First-principles data

Task: estimate the DD-PBE0 on HSE06 geometries result for a complex of Mg incorporated on the Al sublattice and a H interstitial in theta-aluminium oxide in C2/m (charge state -1, total spin 1/2, Al site with CN = 6 (avg. Al–O 1.93 Å), point group ≈ C1) (remark: this charge is never the stable one).
Answer: total spin population on the Al atoms 0.09 electrons, total spin population on the H atoms 0.51 electrons, total spin population on the Mg atoms 0.00 electrons and total spin population on the O atoms 0.40 electrons